First-principles data

Task: estimate the r²SCAN result for orthorhombic GeO$_{4}$Si(110) surface in C222$_{1}$, No. 20 (15.2 Å thick film).
Answer: calculated energy band gap 4.78 eV

Task: estimate the r²SCAN+D3(BJ) result for In6Te2Se3S in Cm.
Answer: lattice parameter along the a axis 20.79 Å, b 4.095 Å, c-axis lattice parameter 10.04 Å, D$_{calc}$ 5.309 g/cc, average distance from each atom to its closest neighbor 2.652 Å and lattice parameter β (conventional cell) 117.5 deg

Task: estimate the r²SCAN+rVV10 result for orthorhombic Al$_{2}$As$_{2}$InSb(100) surface in Imm2, No. 44 (10.5 Å thick film) (remark: doubtful: it includes the strain energy of another functional's geometry).
Answer: γ$_{surf}$ 0.74 J m-2

Q: What does r²SCAN give for monoclinic AgAl$_{3}$Cu$_{2}$(110) surface in P2/m, No. 10 (4.8 Å thick film)?
A: The calculated energy band gap is 0.00 eV.

Q: What does HSE06@PBE give for a free-standing 2D crystal of trigonal SSeW in P$\bar{3}$m1, No. 164 (2 monolayers)?
A: The EA is 3.10 eV.

Q: What does DFT-LDA give for the (100) surface of Ga3PSb2 in Imm2 (4.2 Å film)?
A: The EA is 3.86 eV.

Task: estimate the MACE-MPA-0 (machine-learned potential) result for rhombohedral AlO$_{6}$Pr$_{2}$Ti in R$\bar{3}$, No. 148.
Answer: G$_{H}$ 28.81 GPa, Young's modulus E in the Hill approximation 81.87 GPa, Γ-point frequency of the computational cell's topmost phonon branch 686.1 1/cm, mixing enthalpy with respect to R$\bar{3}$c PrTiO$_{3}$ and R$\bar{3}$c PrAlO$_{3}$ 17.24 meV atom⁻¹, ν$_{H}$ 0.421 and v$_{L}$ (polycrystal) 5.712 km s⁻¹

Task: estimate the r²SCAN result for tetragonal CdCu$_{4}$Mg in I$\bar{4}$m2, No. 119.
Answer: average DOS within approximately ±0.4 eV of the Fermi level 0.368 states/eV per atom and mixing enthalpy with respect to Fd$\bar{3}$m MgCu$_{2}$ and Fd$\bar{3}$m CdCu$_{2}$ -18.51 meV atom⁻¹